First-principles data

Compound, System, Functional, Remark, Nuclear quadrupole coupling constant C_Q of ⁷¹Ga [MHz], Quadrupolar asymmetry parameter ηQ
amorphous InGaZnO4, "Ga atom (bonded to 4 O at 1.81 to 1.87 Å) (the higher in coupling of 2 such), defect-free, quenched sample 5", r²SCAN, such values missed their lab check; a learned potential made the glass, 16.8, 0.47